compound, theory, remark, result
P-3m1 Sb2Te(0001) on Fm-3m TaN(100), r²SCAN+rVV10, -, work of separation 0.875 J/m²; shortest distance across 2.85 Å; contact potential 1.19 eV
Ru(0001) on Y2SiO5(001) (X2 oxyorthosilicate structure), r²SCAN+rVV10, this method failed a lab check: a work of adhesion's change between two substrates, work of separation 1.21 J/m²; work of adhesion (at most twice the metal's surface energy) 1.21 J/m²; contact angle 129 degrees